antipolar orthorhombic (Pbca) Hf0.5Zr0.5O2 with Ce on 6.25% of the cation sites, clamped to the polar phase's (111) plane at -2% biaxial strain, in its own lowest orientation, one quasi-random Hf15Zr15Ce2O64 cell by r2SCAN+rVV10 → effective coordination number (ECN) of Ce 6.7, mean bond distance of Ce to its bonded neighbours 2.246 angstrom, effective coordination number (ECN) of Hf 6.8, mean bond distance of Hf to its bonded neighbours 2.124 angstrom, effective coordination number (ECN) of Zr 6.8, mean bond distance of Zr to its bonded neighbours 2.136 angstrom
ZrO2:Ce (Pca2₁, Ce on 6.25% of cation sites), Zr30Ce2O64 SQS supercell, one configuration, matched to the polar phase's (001) plane at -2% biaxial strain, own lowest-energy orientation by r2SCAN+rVV10 → effective coordination number (ECN) of Ce 6.7, mean bond distance of Ce to its bonded neighbours 2.263 angstrom, effective coordination number (ECN) of Zr 6.7, mean bond distance of Zr to its bonded neighbours 2.147 angstrom, effective coordination number (ECN) of O 3.4, mean bond distance of O to its bonded neighbours 2.150 angstrom
antipolar Hf0.5Zr0.5O2 (orthorhombic, Pbca, No. 61) with cation-site occupancies of 12.5% Al and 6.25% Ce and a compensating O-site vacancy fraction of 3.12%, fully relaxed, single Hf13Zr13Al4Ce2O62 SQS by r2SCAN+rVV10 → effective coordination number (ECN) of Ce 6.8, mean bond distance of Ce to its bonded neighbours 2.287 angstrom, effective coordination number (ECN) of O 3.2, mean bond distance of O to its bonded neighbours 2.105 angstrom